Simulation summary

| Compound | Space group | System | Functional | Remark | Result |
|---|---|---|---|---|---|
| indium gallium zinc oxide | No. 10 | Na interstitial migration, with its cations ordered, path: the lowest for long-range travel along one line, charge +1 | DFT (r2SCAN) | a rival form or path lies close; not checked against measurements | energy barrier to migration with the cell volume changed hydrostatically by -1.5% 0.878 eV; energy barrier to migration with the cell volume changed hydrostatically by +1.5% 0.692 eV; migration barrier Em (ε_biaxial = -2%, (001) plane) 0.714 eV; migration barrier Em (ε_biaxial = +2%, (001) plane) 0.929 eV; Em under [100] uniaxial stress at -1% strain 0.822 eV; Em under [100] uniaxial stress at +1% strain 0.740 eV |
| gallium monophosphide | - | Cu interstitial migration, path: the lowest for long-range travel, charge +1 | DFT (r2SCAN) | not checked against measurements | energy barrier to migration with the cell volume changed hydrostatically by -1.5% 0.479 eV; energy barrier to migration with the cell volume changed hydrostatically by +1.5% 0.488 eV; migration energy at -2% biaxial strain in the (001) plane for the most favorable orientation 0.463 eV; migration energy at +2% biaxial strain in the (001) plane for the most favorable orientation 0.472 eV; diffusion barrier for the most favourable orientation under uniaxial [110] loading, strain -1% 0.474 eV; diffusion barrier for the most favourable orientation under uniaxial [110] loading, strain +1% 0.479 eV |
| columbium | - | B interstitial migration, path: the lowest for long-range travel | DFT-PBEsol | this method makes the host too soft in shear; an unconfirmed saddle; this method missed its lab check | energy barrier to migration with the cell volume changed hydrostatically by -1.5% 0.913 eV; energy barrier to migration with the cell volume changed hydrostatically by +1.5% 0.902 eV; migration energy at -2% biaxial strain in the (110) plane for the most favorable orientation 0.786 eV; migration energy at +2% biaxial strain in the (110) plane for the most favorable orientation 0.937 eV; diffusion barrier for the most favourable orientation under uniaxial [100] loading, strain -1% 0.839 eV; diffusion barrier for the most favourable orientation under uniaxial [100] loading, strain +1% 0.925 eV |
| aluminium arsenide | - | O interstitial migration, path: the lowest for long-range travel, charge -2 | DFT (r2SCAN) | a rival form or path lies close; not checked against measurements | energy barrier to migration with the cell volume changed hydrostatically by -1.5% 2.453 eV; energy barrier to migration with the cell volume changed hydrostatically by +1.5% 2.511 eV; migration energy at -2% biaxial strain in the (001) plane for the most favorable orientation 2.369 eV; migration energy at +2% biaxial strain in the (001) plane for the most favorable orientation 2.481 eV; diffusion barrier for the most favourable orientation under uniaxial [110] loading, strain -1% 2.408 eV; diffusion barrier for the most favourable orientation under uniaxial [110] loading, strain +1% 2.417 eV |
| 4H-carborundum | No. 186 | diffusion of the N_C-V_C complex, path: the lowest for long-range travel within one plane, charge -1 | DFT (r2SCAN) | a rival form or path lies close; not checked against measurements | energy barrier to migration with the cell volume changed hydrostatically by -1.5% 3.912 eV; energy barrier to migration with the cell volume changed hydrostatically by +1.5% 3.751 eV; migration barrier Em (ε_biaxial = -2%, (001) plane) 4.341 eV; migration barrier Em (ε_biaxial = +2%, (001) plane) 3.187 eV; diffusion barrier for the most favourable orientation under uniaxial [100] loading, strain -1% 3.973 eV; diffusion barrier for the most favourable orientation under uniaxial [100] loading, strain +1% 3.749 eV |
| cubic diamond (carbon) | - | Fe interstitial migration, path: the lowest for long-range travel, charge 0 | DFT (r2SCAN) | a rival form or path lies close; a doubtful electronic state; this method missed its lab check | energy barrier to migration with the cell volume changed hydrostatically by -1.5% 1.173 eV; energy barrier to migration with the cell volume changed hydrostatically by +1.5% 1.035 eV; migration energy at -2% biaxial strain in the (001) plane for the most favorable orientation 1.227 eV; migration energy at +2% biaxial strain in the (001) plane for the most favorable orientation 0.928 eV; diffusion barrier for the most favourable orientation under uniaxial [110] loading, strain -1% 1.241 eV; diffusion barrier for the most favourable orientation under uniaxial [110] loading, strain +1% 1.178 eV |
| sapphire (aluminium oxide) | - | diffusion of the N_O-V_O complex, path: the lowest for long-range travel, charge -1 | DFT (r2SCAN) | a rival form or path lies close; a doubtful electronic state; not checked against measurements | energy barrier to migration with the cell volume changed hydrostatically by -1.5% 5.195 eV; energy barrier to migration with the cell volume changed hydrostatically by +1.5% 4.930 eV; migration barrier Em (ε_biaxial = -2%, (001) plane) 5.421 eV; migration barrier Em (ε_biaxial = +2%, (001) plane) 4.657 eV; diffusion barrier for the most favourable orientation under uniaxial [100] loading, strain -1% 5.151 eV; diffusion barrier for the most favourable orientation under uniaxial [100] loading, strain +1% 5.003 eV |
| WC-type tantalum(III) nitride | - | diffusion of the Mn_Ta-V_Ta complex, path: the lowest for long-range travel within one plane | DFT-PBEsol | a rival form or path lies close; a doubtful electronic state; not checked against measurements | energy barrier to migration with the cell volume changed hydrostatically by -1.5% 3.278 eV; energy barrier to migration with the cell volume changed hydrostatically by +1.5% 3.081 eV; migration barrier Em (ε_biaxial = +2%, (001) plane) 2.822 eV; diffusion barrier for the most favourable orientation under uniaxial [100] loading, strain -1% 3.132 eV; diffusion barrier for the most favourable orientation under uniaxial [100] loading, strain +1% 3.085 eV |